Calculated properties

We ran PBEsol Born charges on the cell's unreacted Ge-H bonds (3, held in place) around the step O-H* + MoO2Cl2 → O-MoO2Cl* + HCl on OH/H-terminated Ge(100)-(2×1) (one of each per dimer, all OH on the same side of the dimer row) (1.3 nm² surface cell) (remark: not checked against measurements; rough, from few k-points) and found that its total IR int. of their str. modes (before step, out-of-plane E-field) is 58 km/mol.

We ran PBEsol Born charges on the cell's unreacted Si-H bonds (14, held in place) around the step Cl* + H* → HCl(g) (with one atom from each of two neighbouring top atoms that aren't dimerised (SiH-Cl and GeH-H); each site atom also has an outer H) on Si(001)-2×1 with all other surface sites capped by H (2.4 nm² surface cell) (remark: not checked against measurements; the product may have lower forms; rough, from few k-points) and found that its sum of the infrared intensities of their stretching vibrations after the step, for light polarized along the surface normal is 187 km/mol.

We ran PBEsol Born charges on the cell's unreacted O-H bonds (5, held in place) around the step O-H* + SiH3(NiPr2) → O-SiH3* + HNiPr2 on OH-terminated α-cristobalite SiO2(101) with 4.9 single Si-OH groups per nm² (1.6 nm² surface cell) (remark: not checked against measurements; rough, from few k-points) and found that its total IR int. of their str. modes (before step, out-of-plane E-field) is 34 km/mol.